- N2H4* dissociation to NH2NH* and H* on the Rh(111) surface at a Cp precoverage of 1.9 nm⁻², supercell area of 1.57 nm²: rev-vdW-DF2 (remark: this method missed its lab check on clean surfaces' barriers) energy barrier for the surface reaction from the adsorbed initial state 0.81 eV, transition-state energy relative to the separately adsorbed products 1.21 eV
- CH2CNCCH2(a) → CH2CNCCH(a) + H(a) on CoSi2(110)-Co/Si: optB88-vdW//rev-vdW-DF2 (remark: the same calculation in rev-vdW-DF2 missed its lab check) energy barrier for the surface reaction from the adsorbed initial state 0.98 eV
- reaction Ni(tmeda)Cl2* → Ni(tmeda)Cl* + Cl* on Ni/Si-terminated NiSi(010) (axes b < a < c), tmeda: tetramethylethylenediamine: rev-vdW-DF2 (remark: this method missed its lab check; the barrier may be too low, as DFT didn't follow the whole path; it probably has a faster way to split) energy barrier for the surface reaction from the adsorbed initial state 0.18 eV, saddle-point energy with respect to the gaseous reactant -2.79 eV
- elementary step IrCl(CO)3* → IrCl(CO)2* + CO* on Ir(111) at an Si precoverage of 7.8 nm⁻², supercell area of 1.03 nm²: rev-vdW-DF2 (remark: this method missed its lab check on clean surfaces' barriers; a bond is so stretched that an adsorbate may be little more than its pieces; it may split as it lands; the barrier may be far too high, as the path may not begin at the reactant's lowest pose; only an estimate, as no saddle converged) energy barrier for the surface reaction from the adsorbed initial state 0.63 eV